Simulation summary

CoGaS3 in #160 was studied in r2SCAN+rVV10, where its bulk modulus equals 55 GPa.
RbTl3Cr2V2Cl10F2 in P1 was studied in r2SCAN, where its bulk modulus equals 16 GPa.
Mg2ZrO4 in #91 was studied in r2SCAN, where its bulk modulus equals 144 GPa.
ScHf2IrGe2 in Cmcm was studied in r2SCAN, where its bulk modulus equals 138 GPa.
PtZn2 in Cmmm was studied in r2SCAN+rVV10, where its bulk modulus equals 167 GPa.
Within r2SCAN, NaCo4Al2As2 in #123 is found to have a bulk modulus of 78 GPa.
Within r2SCAN, LiCuAl2S4 in #7 is found to have a bulk modulus of 65 GPa.
Ag3SiO4 in #218 was studied in r2SCAN, where its bulk modulus equals 110 GPa.
Within r2SCAN+rVV10, K13Sc24S40 in #166 is found to have a bulk modulus of 53 GPa.
Within r2SCAN, SrCo4Si2 in #129 is found to have a bulk modulus of 52 GPa.
Li2Al2VO5 in #12 was studied in r2SCAN+U, where its bulk modulus equals 164 GPa.
Within r2SCAN+rVV10, Bi6TeO12 in R-3 is found to have a bulk modulus of 86 GPa.
Mg2Hg2TeSe3 in #5 was studied in r2SCAN+rVV10, where its bulk modulus equals 48 GPa.
Within r2SCAN, Ni3Pt2Ga10 in #166 is found to have a bulk modulus of 126 GPa.
Within r2SCAN, Hf9C4N6 in Cmcm is found to have a bulk modulus of 242 GPa.
Within r2SCAN+rVV10, AlNbCl8 in P41 is found to have a bulk modulus of 9 GPa.
L10 FePd in #123 was studied in r2SCAN, where its bulk modulus equals 179 GPa.
Within r2SCAN, Sc3PdAl2 in #227 is found to have a bulk modulus of 95 GPa.
Within r2SCAN, Y2C in #164 is found to have a bulk modulus of 62 GPa.
MgSb2Te4 in #227 was studied in r2SCAN+rVV10, where its bulk modulus equals 43 GPa.
Within r2SCAN, Cs10Si4Te3 in #1 is found to have a bulk modulus of 9 GPa.
Within r2SCAN+U, FeNbO4 in #109 is found to have a bulk modulus of 212 GPa.
Within r2SCAN, CsSc4S6 in P2/m is found to have a bulk modulus of 43 GPa.
Na2NdPd2 in #127 was studied in r2SCAN, where its bulk modulus equals 38 GPa.
Pd4AsS7 in #1 was studied in r2SCAN, where its bulk modulus equals 55 GPa.
NiGaSn in Cmce was studied in r2SCAN, where its bulk modulus equals 110 GPa.
KCa4Y3ZrSb3Se4Cl in #129 was studied in LDA, where its bulk modulus equals 57 GPa.
GeP2N4 in #33 was studied in r2SCAN+rVV10, where its bulk modulus equals 97 GPa.
Rh5Pd2 in R-3m was studied in PBEsol, where its bulk modulus equals 266 GPa.
Within r2SCAN, Mg5PtV12O36 in #2 is found to have a bulk modulus of 56 GPa.
Within r2SCAN, SrSnTe2 in P4/mmm is found to have a bulk modulus of 39 GPa.
RbY2AsTe2 in P-3m1 was studied in r2SCAN+rVV10, where its bulk modulus equals 44 GPa.